Simulation summary

1. InAl2Ga3N6 (Pm): LDA (remark: doubtful: it includes the strain energy of another functional's geometry) formation enthalpy -0.9 eV per atom